Calculated properties

compound, symmetry, system, functional, remark, result
Lu6O6SeS2, P-31m, -, MACE-MPA-0 (machine-learned potential), -, B0 123 GPa
AgGe2P3, Imm2, -, LDA, -, θD from elastic constants 351.2 K
Hf2CN4, P-3m1, -, PBEsol, -, θD from elastic constants 293.7 K
MnZr3O, Cmcm, -, LDA, doubtful: it includes the strain energy of another functional's geometry, formation energy per atom -1.4 eV atom⁻¹
Fe2PdMn6, C2/m, -, PBEsol, not the ground state; doubtful, calculated electronic band gap 0.0 eV
HfZr3Pb2As2, P-3m1, P-3m1 order with 0% unlike pairs, HSEsol+SOC, doubtful: it includes the strain energy of another functional's geometry, configurational energy (P3m1 ordering taken as zero) 0.799 meV per atom
Pd2SeS3, P21, -, rVV10, -, formation energy per atom -0.3 eV atom⁻¹
Rh2Pt2Ni3Al7, P4/mmm, -, r2SCAN, -, C33 226.8 GPa; C44 114.8 GPa; ν_VRH 0.341; longitudinal sound velocity vl (polycrystalline) 5.717 km/s; S-wave velocity of the polycrystalline material 2.810 km/s; θD from elastic constants 400.2 K
LaMg5, F-43m, -, BEEF-vdW, -, density of states N(E) averaged over approximately EF ± 0.2 eV 0.587 states/eV per atom
Ni2SSe, Cmmm, -, PBEsol, -, cell volume per atom 17 Å3/atom
Mn2Fe3Co2, Cm, -, HSE06, -, magnetic moment per atom 2.7 μ_B/atom
RbFeF6, R-3m, -, MS-B86bl, -, magnetic moment per atom 0.4 μ_B/atom
FeCoNi2B4, Pm, +3% uniaxial strain along [100], PBEsol, -, cell volume per atom 8 Å3/atom
V2CS, P6_3/mmc, -, MS-PBEl, -, calculated electronic band gap 0.0 eV
In4BAs3Sb2, Cm, -, r2SCAN, -, formation energy per atom -0.1 eV atom⁻¹
CrNiGe, P6_3/mmc, -, r2SCAN, not the ground state, density of states N(E) averaged over approximately EF ± 0.2 eV 0.427 states/eV per atom; spin polarization ratio near the Fermi energy 22.63 %; highest spin moment of any atom 3.045 μB